Simulation summary

According to GGA-PBEsol, ordered In0.5Ga0.5P0.5Sb0.5 [Pmmm, #47] (at the lattice parameters of InGaAsSb) has a mean distance to the closest neighbouring atom of 3.091 Å and an average nearest-neighbor distance at the 12-coordinate P site of 3.172 Å.

At the SevenNet-0 (machine-learned potential) level, ordered NbAs0.5P0.5 [Cm, #8] (uniaxial [001] strain of +1.5%) shows a strain energy per atom of 1.823 meV per atom and an axial stress under uniaxial loading (tensile positive) of 2.239 GPa.

At the r²SCAN+D3(BJ) level, C20H10N4S2 [P-1, #2] (at 1 gigapascals) shows an atomic volume of 10 A^3/atom.

According to HSE06 hybrid DFT, BeCd2SSe2 [Imm2] has an atomic volume of 23 A^3/atom.

At the GGA-PBEsol level, Cd5Au [P21/m, #11] shows a calculated energy band gap of 0.0 eV.

At the vdW-DF-cx level, SrMgSi [Pnma] shows an atomic volume of 25 A^3/atom.

At the HSE06+D3 level, GeIBr2 [C2/m, #12] shows an atomic volume of 42 A^3/atom.

At the SevenNet-l3i5 (machine-learned potential) level, Tl3SeO4F [I4/mcm, #140] shows an atomic volume of 20 A^3/atom.

At the r²SCAN+rVV10 level, silicon disulfide [P6322, #182] shows a harmonic mean of the directional hole effective masses of 0.812 m_e.

According to GGA-PBEsol, Al6P4SbAs [C222, #21] has a harmonic mean of the directional hole effective masses of 0.311 m_e, an isotropic shear modulus μ (Hill approximation) of 40.79 GPa, a VRH Young's modulus of 104.1 GPa, a VRH Poisson's ratio of 0.276 and a Vickers hardness predicted by an empirical model of 6.159 GPa.

According to HSE06 hybrid DFT, AlNaTe2 [I-42d, #122] has an atomic volume of 34 A^3/atom.

At the r²SCAN+rVV10 level, PbTaY [P4/nmm, #129] shows an atomic volume of 24 A^3/atom.

According to GGA-PBEsol, AlMg3B8 [P6/mmm, #191] has a calculated energy band gap of 0.0 eV.

At the GFN1-xTB (tight binding) level, MoWNbS6 [P3m1, #156] (remark: doubtful: it relaxed to a cell whose proportions differ from the given one's by over 8%) shows a mean density of states in a window of roughly ±0.2 eV centred on EF of 0.496 states/eV per atom.

According to r²SCAN+rVV10, CrLaCl2F4 [I4/mmm, #139] (biaxially strained by -1% in the (001) plane) has a magnetic moment per atom of 0.4 μ_B/atom.

At the HSE06+D3(BJ) level, SiH3BrClF [Pnma, #62] shows a calculated energy band gap of 3.7 eV.

At the PET-OMat-S (machine-learned potential) level, AlPdGd [Pnma, #62] shows an enthalpy of formation of -0.9 eV/atom.

At the r2SCAN meta-GGA level, GeSi5 [R32, #155] shows a lattice parameter a of 6.674 Å, a c lattice constant of 19.12 Å, a mass per unit volume of 2.877 g/cm³ and a mean distance to the closest neighbouring atom of 2.358 Å.

At the mTASK level, Au3Sr4Sb [I4/mmm, #139] ((001) biaxial strain, ε∥ = +2%, ε⊥ = 0) shows a calculated energy band gap of 0.0 eV.

According to GGA-PBEsol, AgRbSiCl6 [P312, #149] has a strong-absorption onset (α = 10 μm⁻¹) of 4.885 eV, a 589 nm reflectivity of 8.961 %, a real part of the complex refractive index at 589 nm of 1.855, a 589 nm extinction coefficient of 0.000, a real part of the complex refractive index at 193 nm of 2.334 and a 193 nm extinction coefficient of 0.346.

At the HSE06 hybrid DFT level, HgCd2Mg3Te6 [Cm, #8] (uniaxial [100] strain of -1.5%) shows a calculated min. direct gap of 1.781 eV, a strain energy per atom of 0.985 meV per atom and an axial stress under uniaxial loading (tensile positive) of -0.577 GPa.

At the GGA-PBEsol level, B5P2Bi2Sb [R3m, #160] (biaxially strained by -3.6% in the (11-20) plane) shows a strain energy per atom of 36.36 meV per atom and a mean in-plane stress σ∥ (positive = tensile) of -10.33 GPa.

At the DFT-LDA level, GaLiNa2F6 [Fm-3m, #225] shows an atomic volume of 11 A^3/atom.

At the AM05 level, Al4PbBaSe4Te4 [C222, #21] shows a calculated min. direct gap of 2.016 eV.